DFT results

gaseous GaBr3(thf), name: tribromo(tetrahydrofuran)gallium by ωB97X-D3(BJ) → θ_max(Br–Ga–O) 102 °